{"formula": "(100)-oriented HfTa5C4 surface", "sg": "#12", "case": "Ta2C termination above HfTaC2", "xc": "r²SCAN", "vertical relaxation of surface tantalum (negative towards the centre of the slab) [Å]": -0.10, "vertical relaxation of surface carbon (negative towards the centre of the slab) [Å]": 0.11}
{"formula": "(100)-oriented orthorhombic YCrO3 surface", "case": "2 O termination above Y", "xc": "r²SCAN+U", "vertical relaxation of surface oxygen (negative towards the centre of the slab) [Å]": -0.22}
{"formula": "(100)-oriented MnTaV2O8 surface", "sg": "#65", "case": "2 O termination above MnTaV2O4", "xc": "r²SCAN", "vertical relaxation of surface oxygen (negative towards the centre of the slab) [Å]": 0.13}
{"formula": "Y5BiTe5", "sg": "C2/m", "case": "(001) surface, ending in half a plane of Te over YTe", "xc": "r²SCAN+rVV10", "vertical relaxation of surface tellurium (negative towards the centre of the slab) [Å]": 0.06}